Computed values

1. ScSi2TaO8 (I-4m2): DFT (PBEsol) cell volume per atom 10 Å³ per atom
2. TiSiC2 (P-4m2), pressure: 15 GPa: GLLB-SC computed band-gap energy 1.6 eV
3. D019 WCo3: hybrid DFT (HSE06) computed band-gap energy 0.0 eV
4. Co3Al2Ge2 (Immm), -0.5% biaxial strain parallel to (100): AM05 DOS near E_F (about ±0.2 eV) 0.488 states/eV per atom
5. SrBaSi (P4_2/mmc): vdW-DF3-opt1 cell volume per atom 38 Å³ per atom
6. ScZrSnN (P-6m2), in the unit cell of ScTiSnN: DFT (r2SCAN) average nearest-neighbor distance 2.380 Å, average distance from the Zr site to its 3 nearest neighbors 2.262 Å
7. SrBaAsCl (R3m): DFT (r2SCAN) computed E_g^dir 1.600 eV
8. ordered Si0.5Ge0.5 (Pnnm): hybrid DFT (HSE06) computed band-gap energy 1.0 eV [expt.: Si0.5Ge0.5 (alloy, amorphous): optical gap 1.45 eV (film, hydrogenated a-Si,Ge:H, about 50 at.% Ge, glow discharge, Tauc plot)]